HSE06 predicts that a Hf atom occupying a Ga lattice site next to a Ca atom occupying a Ga lattice site (Hf$_{\mathrm{Ga}}$–Ca$_{\mathrm{Ga}}$) in monoclinic Ga$_{2}$O$_{3}$ (charge +1, spin 1/2, on the Ga site with 6 O at a mean 2.00 Å and the Ga site with 6 O at a mean 2.00 Å, about C1 symmetry, nucleus: Ga with 4 O at 1.80 to 1.91 Å, 1.91 Å from the atom with the most spin) has an e²qQ/h for ⁶⁹Ga of 37.1 MHz, a η$_{EFG}$ of 0.30, an atomic spin population (Voronoi partitioning) of -0.005 electrons, an atomic s spin population ρ$_{s}$ (PAW sphere) of -0.004 electrons, a p-orbital spin population in the atom's PAW sphere of -0.009 electrons and an integrated d spin density inside the atomic PAW sphere of 0.005 electrons.

r2SCAN on HSE06 geometries predicts that a Mn atom occupying a Ga lattice site next to a Be atom occupying a Ga lattice site (Mn$_{\mathrm{Ga}}$–Be$_{\mathrm{Ga}}$) in GaN (charge -1, spin 2, about Cs symmetry, nucleus: Ga with 4 N at 1.92 to 1.96 Å, 3.23 Å from the atom with the most spin, mean of 2 alike) has an e²qQ/h for ⁶⁹Ga of -5.55 MHz and an atomic spin population (Voronoi partitioning) of 0.009 electrons.